Computed values

Within r2SCAN with semicore states, an O atom (bonded to 4 In at 2.13 to 2.31 Å) in a-InZnO (In:Zn = 5:1) (defect-free, quenched sample 5) (remark: such values missed their lab check; a learned potential made the glass) is found to have a quadrupole coupling C_Q of ¹⁷O of 3.50 MHz.

Within DFT-r2SCAN, an O atom (bonded to 1 Ga and 2 Zn; to 2 Ga and 2 Zn without the defect; 2.59 Å from the defect) at an O vacancy with one H 3.9 Å away (charge -1; as H on metal; the missing O was bonded to 2 Ga and 2 Zn; the metals nearest to the vacant site are Ga at 1.4 Å, Ga at 1.7 Å, Ga at 2.1 Å, Ga at 3.0 Å and Ga at 3.6 Å) in amorphous Ga-Zn oxide (Ga:Zn = 5:1) (remark: such values missed their lab check; a learned potential made the glass; metals trap two of the electrons) is found to have a quadrupole coupling C_Q of ¹⁷O of 5.09 MHz and a field-gradient asymmetry η of 0.72.

An O atom (bonded to 1 In and 2 Ga; 3.18 Å from the defect) at an O vacancy (charge +2; the missing O was bonded to 2 In and 2 Ga; nearest metals Ga at 1.7 Å, Ga at 2.2 Å, In at 2.5 Å, In at 2.9 Å and Ga at 3.1 Å) in a-InGaO (In:Ga = 1:5) was studied in HSE06 on r2SCAN geometries (remark: such values missed their lab check; a learned potential made the glass; includes a lasting rearrangement of the glass), where its quadrupole coupling C_Q of ¹⁷O equals 6.55 MHz.

An O atom (bonded to 2 Ga and 2 Zn; 2.92 Å from the defect) at interstitial H (charge -1; as H on metal; nearest metals Ga at 1.9 Å, In at 1.9 Å, Ga at 3.0 Å, Ga at 3.2 Å and Ga at 3.3 Å) in amorphous In-Ga-Zn oxide (In:Ga:Zn = 2:3:1) was studied in HSE06 on r2SCAN geometries (remark: such values missed their lab check; a learned potential made the glass; usually not the lowest form at this charge), where its quadrupole coupling C_Q of ¹⁷O equals 3.14 MHz.

Within LAK on r2SCAN geometries, an O atom (bonded to 1 Ga and 3 Zn at 1.88 to 2.15 Å) (the higher in coupling of 2 such) in a-GaZnO (Ga:Zn = 1:2) (defect-free, quenched sample 3) (remark: such values missed their lab check; a learned potential made the glass) is found to have a quadrupole coupling C_Q of ¹⁷O of -2.07 MHz.

Within DFT-r2SCAN, an O atom (bonded to 2 Ga and 1 Zn; 2.86 Å from the defect) at interstitial H (charge -1; as H on metal; nearest metals Zn at 1.6 Å, Zn at 1.7 Å, Ga at 3.2 Å, Ga at 3.2 Å and Ga at 3.5 Å) in a-GaZnO (Ga:Zn = 1:1) (remark: such values missed their lab check; a learned potential made the glass; usually not the lowest form at this charge; includes a lasting rearrangement of the glass) is found to have a quadrupole coupling C_Q of ¹⁷O of 5.77 MHz and a field-gradient asymmetry η of 0.33.

An O atom (bonded to 3 Ga; 3.68 Å from the defect) at interstitial H (charge +1; as a hydroxyl; nearest metals Ga at 2.5 Å, Zn at 2.6 Å, Ga at 3.2 Å, Zn at 3.3 Å and Ga at 3.3 Å) in a-GaZnO (Ga:Zn = 2:1) was studied in DFT-r2SCAN (remark: such values missed their lab check; a learned potential made the glass; includes a lasting rearrangement of the glass), where its quadrupole coupling C_Q of ¹⁷O equals 6.32 MHz and its field-gradient asymmetry η equals 0.37.